## one excess H2O in molecular or dissociated (2 OH) form in a-InGaZnO (In/Ga/Zn = 1/4/1), mean over sites beside voids
DD-PBE0 results
remark: a learned potential made the glass; not checked against measurements, and a related check on crystals missed
reaction energy for dissociation of the molecule into two hydroxyls: -0.31 eV